First-principles data

With DFT-r2SCAN, we obtain for LaLuO3 (Pnma) a mean Bader charge (La) of 2.11 e, a mean Bader charge (Lu) of 2.16 e and a mean Bader charge (O) of -1.42 e. Calculations on ThRu2Ge2 (I4/mmm, no. 139) with DFT-r2SCAN yield a mean Bader charge (Th) of 1.87 e, a mean Bader charge (Ru) of -0.70 e and a mean Bader charge (Ge) of -0.24 e. With DFT-r2SCAN, we obtain for ScMo2 (Fd-3m) a mean Bader charge (Sc) of 1.51 e and a mean Bader charge (Mo) of -0.75 e. Calculations on Cs2SnTe2Se (C2/m, no. 12) with r2SCAN+rVV10 yield a mean Bader charge (Cs) of 0.79 e, a mean Bader charge (Sn) of 0.99 e, a mean Bader charge (Te) of -0.83 e and a mean Bader charge (Se) of -0.90 e. With DFT-r2SCAN, we obtain for Sr2Rh3O8 (C2/m, no. 12) a mean Bader charge (Sr) of 1.65 e, a mean Bader charge (Rh) of 1.59 e and a mean Bader charge (O) of -1.01 e. With r2SCAN+rVV10, we obtain for C10H10Cu3N4O12 (P21/c, no. 14) a mean Bader charge (Cu) of 1.24 e, a mean Bader charge (C) of 0.86 e, a mean Bader charge (O) of -1.23 e, a mean Bader charge (N) of -0.74 e and a mean Bader charge (H) of 0.54 e. With DFT-r2SCAN, we obtain for Sr2WO5 (Cmcm, no. 63) a mean Bader charge (Sr) of 1.62 e, a mean Bader charge (W) of 3.16 e and a mean Bader charge (O) of -1.28 e. With r2SCAN+rVV10, we obtain for Sb2OF8 (P2/c) a mean Bader charge (Sb) of 3.32 e, a mean Bader charge (O) of -1.22 e and a mean Bader charge (F) of -0.68 e. Calculations on Nb2V4Au3C3 (C2/c, no. 15) with DFT-r2SCAN yield a mean Bader charge (Nb) of 1.56 e, a mean Bader charge (V) of 1.34 e, a mean Bader charge (Au) of -0.95 e and a mean Bader charge (C) of -1.87 e. Calculations on ScGa (Pm-3m, no. 221) with DFT-r2SCAN yield a mean Bader charge (Sc) of 1.36 e and a mean Bader charge (Ga) of -1.36 e. Calculations on LaSc2Ir9 (R-3m, no. 166) with DFT-r2SCAN yield a mean Bader charge (La) of 1.61 e, a mean Bader charge (Sc) of 1.72 e and a mean Bader charge (Ir) of -0.56 e. With DFT-r2SCAN, we obtain for BaSr4Mg5 (P4/mmm, no. 123) a mean Bader charge (Ba) of 0.90 e, a mean Bader charge (Sr) of 1.13 e and a mean Bader charge (Mg) of -1.09 e.